BaAgScSe2S (space group Cmcm) by DFT (r2SCAN) => elastic tensor component C11 104 GPa, elastic tensor component C12 33.7 GPa, elastic tensor component C13 32.9 GPa, elastic tensor component C22 83.4 GPa, elastic tensor component C23 33.7 GPa, elastic tensor component C33 105 GPa
hexagonal Al6Cu4La (space group P-6m2, #187) by DFT (r2SCAN) => elastic tensor component C11 180 GPa, elastic tensor component C12 71.9 GPa, elastic tensor component C13 63.5 GPa, elastic tensor component C33 205 GPa, elastic tensor component C44 78.6 GPa
Au8Al2Si (space group Immm) by DFT (r2SCAN) (remark: elastically unstable) => elastic tensor component C44 20.7 GPa, elastic tensor component C55 -7.9 GPa, elastic tensor component C66 45.4 GPa
Pt8Ga (space group I4/mmm) by DFT (r2SCAN) => elastic tensor component C11 363 GPa, elastic tensor component C12 187 GPa, elastic tensor component C13 231 GPa, elastic tensor component C33 318 GPa, elastic tensor component C44 82.4 GPa, elastic tensor component C66 45.0 GPa
trigonal Ir3Mg2Sn (space group P-3m1, #164) by DFT (r2SCAN) => elastic tensor component C11 330 GPa, elastic tensor component C12 117 GPa, elastic tensor component C13 106 GPa, elastic tensor component C33 348 GPa, elastic tensor component C44 90.6 GPa, elastic tensor component C14 -18.0 GPa
TiTeSe4 (space group P2/m) by r²SCAN+rVV10 => elastic tensor component C11 31.4 GPa, elastic tensor component C12 12.6 GPa, elastic tensor component C13 13.3 GPa, elastic tensor component C22 108 GPa, elastic tensor component C23 26.0 GPa, elastic tensor component C33 121 GPa
monoclinic CsSbSe2 (space group P21/c, #14) by r²SCAN+rVV10 => elastic tensor component C44 12.4 GPa, elastic tensor component C55 7.9 GPa, elastic tensor component C66 9.7 GPa, elastic tensor component C15 -5.0 GPa, elastic tensor component C25 -0.7 GPa, elastic tensor component C35 4.5 GPa
orthorhombic Dy5In4Ni2 (space group Pbam, #55) by DFT (r2SCAN) => elastic tensor component C11 114 GPa, elastic tensor component C12 46.0 GPa, elastic tensor component C13 59.0 GPa, elastic tensor component C22 134 GPa, elastic tensor component C23 51.6 GPa, elastic tensor component C33 98.3 GPa